cubic silver(I) arsenate (Ag3AsO4) (P-43n), lattice fixed to that of Ag3PO4 by MACE-MPA-0 (machine-learned potential) (remark: without LO-TO splitting) => highest Γ-point phonon frequency 721 cm-1
cubic IrSn2 intermetallic (Fm-3m) by PET-OMat-S (machine-learned potential) => lowest zone-centre optic mode frequency (negative when imaginary) 134.6 cm-1
BN, sheet, -2.4% uniaxial strain along a shortest lattice vector by PET-MAD-S 1.6 (machine-learned potential) => elastic strain energy 12.49 meV per atom, uniaxial stress (tension positive) -6.372 N/m
rhombohedral K3SI (R3) by PBE+D3(BJ) => compression modulus 13 GPa
tetragonal CoPtAl2 intermetallic (P4/mmm) by SevenNet-0 (machine-learned potential) => enthalpy of formation -0.8 eV per atom
tetragonal zirconium germanate (ZrGeO4) (P4/nbm) by rigid-ion Morse (force field) => compression modulus 262 GPa; vs measured: ZrGeO4 (I41/a): bulk modulus = 238 GPa
tetragonal Hf3GeO8 (P-4m2), lattice fixed to that of Hf3ZrO8 by GW (G0W0@PBE) => calculated electronic band gap 1.9 eV
tetragonal ordered KBr0.5I0.5 (P4/mmm) by BLYP => elastic stiffness constant C13 4.88 GPa, elastic stiffness constant C33 25.91 GPa, elastic stiffness constant C44 4.41 GPa
TaVO5 (P21/m), -3% biaxial strain in the (010) plane by LAK => calculated electronic band gap 1.7 eV
orthorhombic potassium scandium lead selenide (KScPb2Se6) (Amm2) by DFT-r2SCAN => crystal density 4.830 g/cc, mean nearest-neighbor separation 2.759 angstrom, unit-cell parameter a 11.26 angstrom, unit-cell parameter b 5.398 angstrom, lattice constant c 11.00 angstrom, first-shell ⟨d⟩ at the Se site 2.723 angstrom
rhombohedral hafnium tin sulfide (HfSn3S8) (R-3m) by DFT-PBE => calculated smallest valence-to-conduction band gap at the same k-point 0.805 eV
rhombohedral indium gallium selenide (InGaSe3) (R3c) by MACE-MPA-0 (machine-learned potential) (remark: without LO-TO splitting) => highest Γ-point phonon frequency 206 cm-1